| Crystal | Space group | System | Method | Remark | Result |
|---|---|---|---|---|---|
| interstitial O₂ in amorphous Ga-Zn-O (Ga:Zn = 2:1) | - | at a site beside a void where it rests at charge 0 as a triplet O2 molecule, with O bonded to no metal, and O bonded to no metal, Fermi level at the conduction band minimum, against O2 gas | DFT-r2SCAN | a learned potential made the glass; not checked against measurements, and a related check on crystals missed; without dispersion; one site in one model | formation energy (charge 0) 0.11 eV; formation energy (charge -1) -0.12 eV; formation energy (charge -2) -0.65 eV |
| amorphous multicomponent oxide with In, Ga and Zn cations in a mole ratio of 1:4:1 | - | hydroxyl's O at interstitial H (charge +1) | HSE06 on r2SCAN geometries | such values missed their lab check; a learned potential made the glass; some sites include a lasting rearrangement of the glass | size of the quadrupole coupling C_Q of ¹⁷O (mean over 32 sites) 6.05 MHz; size of the quadrupole coupling C_Q of ¹⁷O (lowest of 32 sites) 3.20 MHz; size of the quadrupole coupling C_Q of ¹⁷O (highest of 32 sites) 7.89 MHz; scatter (1σ) of the size of the quadrupole coupling C_Q of ¹⁷O (over 32 sites) 1.20 MHz; size of the quadrupole coupling C_Q of ¹⁷O (mean over the 7 sites where it's bonded to 2 Ga) 6.30 MHz; size of the quadrupole coupling C_Q of ¹⁷O (mean over the 6 sites where it's bonded to 1 Ga and 1 Zn) 6.56 MHz |
| surface reaction SiF₃CH₃* → SiF₂CH₃* + F* over ZrSi₂(021), Si-terminated, axes c < a < b | - | - | harmonic transition-state theory on RPBE//rev-vdW-DF2 | DFT didn't follow the whole path; the reactant is unbound in this method, so this means little | log10 of the forward rate constant in s⁻¹ (200 °C) 3.3; log10 of the forward rate constant in s⁻¹ (300 °C) 4.8; log10 of the forward rate constant in s⁻¹ (400 °C) 5.8 |
| AlN(101̄0) with all Al on-top sites singly occupied by NH₂ and all N on-top sites by H | - | those unreacted N-H bonds that were held in place (5 per cell) around the step N-H* + MoO2Cl2 → N-MoO2Cl* + HCl, 0.9 nm² cell | finite-field PBEsol | not checked against measurements; the product may have lower forms; each bond is taken as a local mode | summed infrared intensity of their stretches (after the step, field normal to the surface) 110 km/mol |
| hexagonal lanthanum oxide | - | (Oᵢ–Y_La) defect complex, charge -1, spin 1/2, about Cs symmetry | PBEsol on HSE06 geometries | this charge is never the stable one | net spin on all the La atoms 0.00 electrons; net spin on all the O atoms 0.99 electrons; net spin on all the Y atoms 0.00 electrons |
| amorphous In-Zn-O with In:Zn = 1:5 | - | O atom (of a hydroxyl; neighbours Zn at 1.98 Å (which has 3 O), Zn at 2.01 Å (5 O), Zn at 2.08 Å (4 O); H at 0.996 Å; 1.0 Å from the defect) at interstitial H (charge -1; as a hydroxyl; nearest metals Zn at 2.4 Å, Zn at 2.4 Å, Zn at 2.4 Å, Zn at 2.6 Å and Zn at 2.7 Å) | r2SCAN ΔSCF | a learned potential made the glass; metals trap two of the electrons, and in HSE06 such forms are almost never as stable as charge +1; includes a lasting rearrangement of the glass; without the cell's charged background, about 0.2 eV higher per unit of positive charge | core-level O 1s binding-energy shift (relative to its element's mean in the defect-free film) 1.41 eV |
| (101) surface of α-cristobalite SiO₂ with 4.9 Q³ silanols per nm² | - | reaction O-SiI3* + H2O → O-SiI2(OH)* + HI (co-reactant's ligand exchange; following O-H* + SiI4 → O-SiI3* + HI; the grafted Si is bonded to one O of the surface), 1.63 nm² cell | HSE06-D3(BJ)//r2SCAN+rVV10 | - | calculated gap of the thin slab with its surface states (before the step) 4.74 eV; highest occupied level of the slab (before the step, relative to vacuum) -7.37 eV; lowest unoccupied level of the slab (before the step, relative to vacuum) -2.63 eV; calculated gap of the thin slab with its surface states (at the transition state) 3.50 eV; calculated gap of the thin slab with its surface states (after the step, with any gaseous product gone) 5.58 eV; highest occupied level of the slab (after the step, with any gaseous product gone, relative to vacuum) -7.41 eV |
| amorphous In-Zn oxide (In:Zn = 1:1) | - | In atom (with a share of the trapped electrons; neighbours O at 2.13, 2.15, 2.23 and 2.28 Å; nearest metal Zn at 2.61 Å; 4.44 Å from the defect) at interstitial H (charge -1; as a hydroxyl; nearest metals Zn at 2.3 Å, In at 2.5 Å, Zn at 2.5 Å, Zn at 2.7 Å and In at 3.0 Å) | DFT-r2SCAN | not checked against measurements; a learned potential made the glass; it may ionize in a larger cell; metals trap two of the electrons, and in HSE06 such forms are almost never as stable as charge +1; includes a lasting rearrangement of the glass; without the cell's charged background, about 0.2 eV higher per unit of positive charge; with the core hole its sign may differ | initial-state In 1s binding-energy shift (relative to its element's mean in the defect-free film) 0.03 eV; initial-state In 1s binding-energy shift (relative to the same atom without the defect) 0.31 eV |
| TiSi₂ (titanium disilicide) | #70 | S on Si's site near Si on Ti's site, with a the shortest axis and c the longest | RPBE + defect scattering theory | not checked against measurements | residual resistivity in the dilute limit (averaged over directions) 31.5 μΩ cm per at.% |
| monolayer Ga₂SeTe₂ in the α-In₂Se₃ structure with atomic sequence Se–Ga–Te–Ga–Te from bottom to top | - | the polar form is the one with its fourfold metal below, lowest form kept from a search in a 1×2 cell, on the polar form's lattice, space group P1 | r2SCAN+rVV10 | not checked against measurements; rough, as the gap is nearly or fully closed; the gap closes away from the polar form, so it's sensitive to the k-mesh; the polar form is unstable; only roughly relaxed, and may have returned to the polar or another known form | energy relative to the polar form -188.00 meV per 5-atom cell |
| bare In₀.₅Ga₀.₅As (110) substrate | - | surface Ga atom (bonded to 2 As, and to 2 F of the adsorbate; 0.2 Å below the adsorbate-free surface's top heavy atom) beside reacted ClF3 (split into Cl (on As and In), F (on Ga), F (on In) and F (on Ga and In)), coverage 0.69 per nm² | HSE06 ΔSCF on r2SCAN+rVV10 geometries | its lab check passed, but had no case like this; the alloy is an ordered stand-in; other products may be lower | core-level Ga 2p3/2 binding-energy shift (relative to the substrate's own line) 0.08 eV |
| AlCp adsorbed on Al/Ru-terminated RuAl(110) | - | - | optB88-vdW//rev-vdW-DF2 | the same calculation in rev-vdW-DF2 missed its lab check; an adsorbate's ring lies on the surface, and has nearly left its metal | formation energy (against AlCp(g)) -2.81 eV; formation energy (against Al(s), CH4(g) and H2(g)) 3.77 eV |
| Hf (hafnium) | #194 | substitutional Au solute on the Hf site at the (0001) deformation fault (I2) | DFT-r2SCAN | not checked against measurements | segregation energy (on the site nearest the fault plane, negative if bound) -0.322 eV |
| H-terminated GaN(0001)-(2×2) with N adatoms | - | reaction Zn(C2H5)2(g) + H* → ZnC2H5* + C2H6(g) (exchange with a surface group; the molecule's C atom bonds to the surface group's H atom, and the rest of the molecule stays on the surface) at a surface N adatom, 1.05 nm² cell | transition-state theory on HSE06-D3(BJ)//r2SCAN+rVV10 | not checked against measurements; a lower path may exist | log10 of the rate of crossing the barrier in s⁻¹ (from the gas at 1 Torr, per free site, 700 °C) -1.6; log10 of the rate of crossing the barrier in s⁻¹ (from the gas at 1 Torr, per free site, 900 °C) -0.9; log10 of the rate of crossing the barrier in s⁻¹ (from the gas at 1 Torr, per free site, 1100 °C) -0.4; log10 of the rate constant of crossing the barrier in s⁻¹ (from the adsorbed state, 700 °C) 6.0; log10 of the rate constant of crossing the barrier in s⁻¹ (from the adsorbed state, 900 °C) 7.2; log10 of the rate constant of crossing the barrier in s⁻¹ (from the adsorbed state, 1100 °C) 8.1 |
| film of SiO₂ on (001) Si₀.₇₅Ge₀.₂₅ fully strained to Si | - | Si atom (bonded to 1 H at 1.70 Å, 3 Si at 2.32 to 2.33 Å and 1 Ge at 2.56 Å; bonded to the added H; 7.7 Å into the Si0.75Ge0.25 from the interface) at interstitial H (charge -1; 8.7 Å into the Si0.75Ge0.25 from the interface) in a stack | r2SCAN ΔSCF on HSE06 geometries | atoms' shifts narrowly missed their lab check; one small model of the interface; the alloy is an ordered stand-in; the frozen core made Si's shifts 12% too large in test molecules | core-level Si 2p binding-energy shift (relative to the same atom without the defect) -0.49 eV |
| (001)-oriented polar orthorhombic Hf₀.₅Zr₀.₅O₂ (space group Pca2_1) between short-circuited tantalum-terminated TaN(111) electrodes | - | 8 cation planes thick, ordered alloy, rock-salt TaN strained to fit the film, abrupt single-domain model, polarization counted from cubic fluorite, with 1/2 O removed and 1/2 F added for each outermost cation at its top interface, polarized toward the top interface | RPBE on r2SCAN+rVV10 geometries | not checked against measurements; an electrode reconstructed | out-of-plane electric field in the film (negative if it opposes the polarization) 3.8 MV/cm |
| Pd₂Si (palladium silicide) | #189 | vacancy-assisted titanium migration, on Pd's site, paired with a vacancy of Pd | optB86b-vdW on r2SCAN geometries | not checked against measurements; activation energies built on it missed their lab check | migration barrier (within the (001) plane) 1.51 eV; top of the highest hop in which the guest moves (above the lowest guest-vacancy pair) 1.51 eV |
| S on Si's site near the interface of pseudomorphic Si0.75Ge0.25 on Si(001) | - | 2.1 Å into the Si from interface 1, at a site bonded to 4 Si | DFT-HSE06 | one site in one model; this method missed its lab check | transition level above valence band of Si (+1/0) 0.95 eV; transition level below conduction band of Si (+1/0) 0.17 eV |
| MoSi₂ (molybdenum disilicide) | #139 | substrate-free layer, 1.19 nm thick, parallel to the (101) plane, 12 atomic layers, both faces Si-terminated and cut 0.99 Å above the next Mo layer, with 7.4 H atoms/nm² adsorbed in an ordered layer on the top face | DFT-r2SCAN | - | relaxed interlayer spacing (layers 1 and 2 from the top) 0.834 Å; relaxed interlayer spacing (layers 2 and 3 from the top) 0.967 Å; relaxed interlayer spacing (layers 3 and 4 from the top) 0.957 Å |
| amorphous In-Ga-Zn oxide (In:Ga:Zn = 3:1:1) | - | O atom (bonded to 2 In and 2 Zn; 3.98 Å from the defect) at interstitial H (charge -1; as H on metal; nearest metals In at 1.9 Å, In at 1.9 Å, Ga at 3.2 Å, Ga at 3.3 Å and Ga at 3.3 Å) | DFT-r2SCAN | not checked against measurements; a learned potential made the glass; usually not the lowest form at this charge; without the cell's charged background, about 0.2 eV higher per unit of positive charge; with the core hole its sign may differ | initial-state O 1s binding-energy shift (relative to its element's mean in the defect-free film) -0.24 eV; initial-state O 1s binding-energy shift (relative to the same atom without the defect) -0.10 eV |
| amorphous InGaZnO₄ surface model (OH coverage = 6.9 nm⁻²) | - | band of the twist of SiH2 bonded to N and O (mixed with the C-C stretch of CH3 bonded to C; one mode per cell) at the reacting site before the step O-H* + O-SiH2(NHtBu)* → (O)2SiH2* + tBuNH2 (earlier: SiH2(NHtBu)2 binds at O-H and loses NHtBu as tBuNH2), 1.2 nm² cell | DFT-PBEsol | not checked against measurements; one small patch, and a learned potential made the glass | infrared intensity (per cell, field normal to the surface) 0.0 km/mol |
| zincblende cadmium telluride | #216 | (P_Te–In_Cd) defect complex, charge 0, atom: Cd with 1 P at 2.55 Å and 3 Te at 2.88 to 2.89 Å, 2.6 Å from the defect | HSE06 ΔSCF on r2SCAN geometries | such values missed their lab check, which had only other elements | core-level Cd 3d binding-energy shift (relative to the perfect crystal) -0.20 eV |
| gaseous BN | - | name: boron mononitride | binary-encounter-Bethe (BEB) theory on Hartree-Fock orbitals with an ωB97M-V threshold | this method missed its lab check | peak total electron-impact ionization cross section 3.47 Å² |
| hydroxylated α-Al2O3(0001), with 15.3 bridging OH per nm² | - | band of the O-H stretch of weakly hydrogen-bonded OH bonded to two Al (the 2nd highest in wavenumber of 3 such; 2 modes per cell) at the reacting site after the step Ru(dmbd)(CO)3 → Ru(dmbd)(CO)2* + CO (dmbd = 2,3-dimethylbutadiene), 1.4 nm² cell | rev-vdW-DF2 | the product may have lower forms | mean length of the stretching bonds 0.972 Å |